Task: estimate the hybrid DFT (HSE06) result for C on O's site next to interstitial K in α-quartz SiO2 [P3221] (net spin 2 μB at charge +1 and 1 μB at charge 0, in a metastable form at charge +1) (remark: a lower electronic state was found; one vibration describes it poorly; such values missed their lab check).
Answer: dimensionless Huang–Rhys coupling constant S for the defect relaxing in charge state +1 from its charge 0 geometry 63, energy of the effective phonon mode at charge +1, 1D configuration coordinate for the +1/0 transition 26 meV, dimensionless Huang–Rhys coupling constant S for the defect relaxing in charge state 0 from its charge +1 geometry 35, energy of the effective phonon mode at charge 0, 1D configuration coordinate for the +1/0 transition 35 meV and 0 K emission peak width (FWHM) for capture of a CBM electron by the +1 charge state 0.50 eV